Simulation summary

Task: estimate the PET-MAD-S 1.6 (machine-learned potential) result for Ga₃AlNSbAs₂ (Pm, #6).
Answer: bulk elastic modulus 74 GPa